We ran r2SCAN on ScIr2 on Si(001) and found that its interface energy is -0.67 J m-2.

When HfW$_{2}$ on top of 6H-SiC(000$\bar{1}$) is calculated with r2SCAN, the interface energy is 0.59 J m-2.

We ran r2SCAN on Pd2Ge on Ga2AsP(110) and found that its interface energy is 1.11 J m-2.

We ran r2SCAN on NbB2 on β-Ga2O3(-201) and found that its interface energy is 0.74 J m-2.

When Hf$_{3}$Si$_{2}$ on top of Ga$_{2}$AsP(110) is calculated with r2SCAN, the interface energy is 0.79 J m-2.

We ran r2SCAN on Bi on ZnS(110) and found that its interface energy is 0.86 J m-2.

We ran r2SCAN on VPt on top of AlGaN$_{2}$(000$\bar{1}$) and found that its interface energy is 0.98 J m-2.

We ran r2SCAN on PtGe on β-Ga2O3(001) and found that its interface energy is 1.23 J m-2.

When ScGa3 on c-BN(001) is calculated with r2SCAN, the interface energy is 3.03 J m-2.

When Hf5Sn3 on Ge(001) is calculated with r2SCAN, the interface energy is 0.21 J m-2.

When TaB$_{2}$ on top of InAlAs$_{2}$(110) is calculated with r2SCAN, the interface energy is 1.48 J m-2.

When Mg on top of AlN(0001) is calculated with r2SCAN, the interface energy is 1.42 J m-2.

When TiSi$_{2}$ on top of Si(001), with O segregated at the interface is calculated with r2SCAN, the interface energy is 0.84 J m-2.

We ran r2SCAN on Pd2Ge on AlGaN2(0001) and found that its interface energy is 1.84 J m-2.

When W on top of InAlP$_{2}$(001) is calculated with r2SCAN, the interface energy is 1.55 J m-2.

When NbC on InAlAs2(001) is calculated with r2SCAN, the interface energy is 1.16 J m-2.

We ran r2SCAN on Pt$_{2}$Si on top of H-terminated diamond(111) and found that its interface energy is 0.21 J m-2.

We ran r2SCAN on CuGa$_{2}$ on top of AlN(0001) and found that its interface energy is 1.38 J m-2.

When Pt on top of AlP(001) is calculated with r2SCAN, the interface energy is -1.91 J m-2.

We ran r2SCAN on VNi$_{2}$Ga on top of α-Ga$_{2}$O$_{3}$(0001) and found that its interface energy is 1.23 J m-2.

We ran r2SCAN on PdSi on top of Si(110), with Zn segregated at the interface and found that its interface energy is 0.91 J m-2.

We ran r2SCAN on NbGa$_{3}$ on top of AlGaN$_{2}$(0001) and found that its interface energy is 1.29 J m-2.

We ran r2SCAN on Y3Ge5 on GaSb(001) and found that its interface energy is 0.61 J m-2.

We ran r2SCAN on CuS$_{2}$ on top of 3C-SiC(001) and found that its interface energy is 0.43 J m-2.

When ScNi$_{2}$ on top of Ga$_{2}$AsP(001) is calculated with r2SCAN, the interface energy is -0.19 J m-2.

When ZrRu on top of ZnSe(001) is calculated with r2SCAN, the interface energy is 0.53 J m-2.

We ran r2SCAN on CoSi on top of Ge(001) and found that its interface energy is 1.73 J m-2.

When NbO on top of 6H-SiC(000$\bar{1}$) is calculated with r2SCAN, the interface energy is -1.00 J m-2.

We ran r2SCAN on Ru$_{2}$Si on top of AlGaN$_{2}$(000$\bar{1}$) and found that its interface energy is 2.33 J m-2.

When RuO$_{2}$ on top of c-BN(110) is calculated with r2SCAN, the interface energy is -0.88 J m-2.

We ran r2SCAN on HfN on InGaAs2(001) and found that its interface energy is 1.29 J m-2.

We ran r2SCAN on Ta$_{3}$B$_{4}$ on top of 3C-SiC(110) and found that its interface energy is 3.15 J m-2.